Computed values

crystal, theory, remark, result
MoOF4* + SiH3* → MoOF3* + SiH3F* on Mo(110), rev-vdW-DF2, -, r(Mo···F) of the scissile bond in the transition structure 2.36 angstrom; F-Si bond length in the transition state (forming bond) 2.00 angstrom; magnitude of the TS imaginary frequency with the slab atoms held fixed 194 cm^-1; net QTAIM charge on the adsorbate in the transition state -2.36 e; zero-point energy correction to the forward activation energy -0.01 eV
elementary step Mo(HF)(NH)* → Mo(NH)* + HF* on the Mo/N termination of β-Mo2N(001), rev-vdW-DF2, -, r(Mo···F) of the scissile bond in the transition structure 3.18 angstrom; magnitude of the TS imaginary frequency with the slab atoms held fixed 90 cm^-1; net QTAIM charge on the adsorbate in the transition state -0.46 e; zero-point energy correction to the forward activation energy 0.02 eV
"F atom transfer from adsorbed MoF5 to the Si-terminated Mo5Si3(110) surface, leaving MoF4*", rev-vdW-DF2, it probably has a faster way to split, r(Mo···F) of the scissile bond in the transition structure 2.65 angstrom; magnitude of the TS imaginary frequency with the slab atoms held fixed 81 cm^-1; net QTAIM charge on the adsorbate in the transition state -1.85 e; zero-point energy correction to the forward activation energy -0.01 eV
MoF5* + Si* → MoF4* + SiF* on Si-terminated tetragonal MoSi2(112), rev-vdW-DF2, further bonds break past the saddle, r(Mo···F) of the scissile bond in the transition structure 2.06 angstrom; F-Si bond length in the transition state (forming bond) 2.10 angstrom; magnitude of the TS imaginary frequency with the slab atoms held fixed 106 cm^-1; net QTAIM charge on the adsorbate in the transition state -1.49 e; zero-point energy correction to the forward activation energy -0.03 eV